First-principles data

- NiTiHfSi₃(0 1 0) surface (space group Amm2, #38), d_slab = 5.6 Å: GGA-PBEsol mean nearest-neighbour distance 2.507 Å, distance between the top and bottom atomic planes of the slab 4.034 Å, minimum interatomic distance 2.344 Å
- TaNb2Mo3 (space group Cmm2), (010) surface, 11.4 Å film: r²SCAN mean nearest-neighbour distance 2.727 Å, distance between the top and bottom atomic planes of the slab 9.270 Å, minimum interatomic distance 2.687 Å
- Cu₉Ca₂Sr(1 0 0) surface (space group C2/m, #12), d_slab = 12.6 Å: r²SCAN mean nearest-neighbour distance 2.599 Å, distance between the top and bottom atomic planes of the slab 11.72 Å, minimum interatomic distance 2.451 Å
- SnTi₂(0 0 1) surface (space group Cmcm, #63), d_slab = 4.4 Å: r²SCAN mean nearest-neighbour distance 2.627 Å, distance between the top and bottom atomic planes of the slab 2.690 Å, minimum interatomic distance 2.315 Å
- Pb₂MgS₂Se(112̄0) surface (space group P3m1, #156), d_slab = 8.1 Å: HSE mean nearest-neighbour distance 2.616 Å, distance between the top and bottom atomic planes of the slab 6.832 Å, minimum interatomic distance 2.440 Å
- BeK₂O₂(0 1 0) surface (space group P2₁/c, #14), d_slab = 8.6 Å: GGA-PBEsol mean nearest-neighbour distance 1.927 Å, distance between the top and bottom atomic planes of the slab 7.351 Å, minimum interatomic distance 1.486 Å
- CaZr5N6, (010) film, about 15 Å thick ({110} on the underlying cubic axes), with As for the outermost N: GGA-PBEsol mean nearest-neighbour distance 2.277 Å, distance between the outermost atomic planes 14.92 Å, distance from a substituted site to the nearest host atom in the film 2.563 Å
- BaCaPt (space group P4/nmm), (100) surface, 4.7 Å film: r²SCAN mean nearest-neighbour distance 2.987 Å, distance between the top and bottom atomic planes of the slab 3.078 Å, minimum interatomic distance 2.902 Å
- Pd₄InSb₃, (010)-oriented film, thickness: approx. 11 Å, indexing: ordered cell, substitution: Bi for outermost Sb: GGA-PBEsol mean nearest-neighbour distance 2.678 Å, distance between the outermost atomic planes 11.40 Å, distance from a substituted site to the nearest host atom in the film 2.692 Å
- Zn₅Pd₆Fe(1 0 0) surface (space group C2/m, #12), d_slab = 6.5 Å: r²SCAN mean nearest-neighbour distance 2.595 Å, distance between the top and bottom atomic planes of the slab 4.493 Å, minimum interatomic distance 2.548 Å
- ZnZr₆Sb₂(101̄0) surface (space group P6̄2m, #189), d_slab = 13.2 Å: r²SCAN mean nearest-neighbour distance 2.845 Å, distance between the top and bottom atomic planes of the slab 11.36 Å, minimum interatomic distance 2.680 Å
- CdI2-type silicon(IV) sulfide, isolated sheet, 3-layer-thick film: HSE06+D3 mean nearest-neighbour distance 2.288 Å, distance between the outermost atomic planes 14.61 Å, average spacing between adjacent layers 6.003 Å